Simulation summary

Q: What does GGA-PBEsol give for CuScSrSSe2 (No. 63)?
A: The hole mass (harmonic mean over directions) is 0.397 m_e, the shear modulus (Hill average) is 39.08 GPa, the Young's modulus (Hill average) is 97.41 GPa, the Poisson's ratio (Hill average) is 0.246 and the longitudinal speed of sound in a polycrystal is 4.756 km/s.